* Sc3RuAl3Sn2 [P-62m], W substituting for Sc, 1 in 9: HSE06 ΔE_sub 3.59 eV
* Cr1 Ga1 Ta1 [C2/m], Mn-for-Cr substitution (MnCr), sublattice concentration 1/12: MACE-MPA-0 (machine-learned potential) ΔE_sub -0.34 eV